crystal  case  theory  remark  nuclear quadrupole coupling constant C_Q of ¹⁷O [MHz]
InGaZnO$_4$ with an amorphous structure  O atom (bonded to 2 In and 2 Zn at 1.87 to 2.30 Å), quenched sample no. 8, free of defects  LAK on r²SCAN geometries  such values missed their lab check; a learned potential made the glass  -2.38